Calculated properties

amorphous Ga-Zn oxide (Ga:Zn = 1:2), Zn atom (bonded to 4 O at 1.94 to 2.05 Å), defect-free, quenched sample 5 by LAK on r²SCAN geometries (remark: such values missed their lab check; a learned potential made the glass) -> ⁶⁷Zn quadrupolar coupling constant C_Q 29.3 MHz
zincblende ZnSe (#216), defect pair of a H interstitial defect and the Se vacancy (H_i–V_Se), charge -1, atom: Zn with 1 Zn at 2.44 Å and 3 Se at 2.54 to 2.87 Å, 1.9 Å from the defect by PBEsol ΔSCF on r²SCAN geometries (remark: such values missed their lab check, which had only other elements) -> Zn 2p core-level shift relative to the perfect crystal -0.80 eV